Task: estimate the LDA result for rhombohedral MgCdZn4S6 [R3m] (under biaxial strain of +1% in the (11-20) plane).
Answer: atomic volume 20 Å^3/atom